## RuCo2IrSi8 (R3m, rhombohedral)
PET-OMat-S (machine-learned potential) results
second-order elastic constant C44: 56.61 GPa

## Sn3Si5 (P-43m, cubic)
DFT-PBEsol results
remark: without LO-TO splitting
highest Γ-point phonon frequency: 424 cm⁻¹

## germanium monotelluride, free-standing 2D crystal
HSE06@PBE results
electron affinity (EA): 3.19 eV

## CsGeBrCl2 (P4/mmm), on the lattice of CsSnBrCl2
DFT-PBEsol results
electron band mass: 0.18 mₑ

## Ga4AlP2As3 (I-4m2, tetragonal)
GFN1-xTB (tight binding) results
Voigt–Reuss–Hill shear modulus: 33.26 GPa
Hill Young's modulus E_H: 84.57 GPa
second-order elastic constant C11: 112.4 GPa
second-order elastic constant C12: 26.84 GPa
second-order elastic constant C13: 46.26 GPa
second-order elastic constant C33: 91.48 GPa

## CdHg2SeTe2 (P3m1), +1.8% shear strain between [1-100] and [11-20]
DFT-PBE results
remark: without LO-TO splitting
highest Γ-point phonon frequency: 148 cm⁻¹

## sodium nickelate (P21/c, monoclinic), +3% biaxial strain parallel to (001), zero out-of-plane strain
PET-OMat-S (machine-learned potential) results
strain energy E_s: 12.89 meV per atom
mean in-plane stress (negative in compression): 6.305 GPa

## Re2SSe3, free-standing 2D crystal, using the W2SSe3 cell parameters
DFT-PBE results
⟨d_NN⟩: 2.464 angstrom
out-of-plane distance between the outermost atoms: 3.545 angstrom
average distance from the Re site to its 6 nearest neighbors: 2.527 angstrom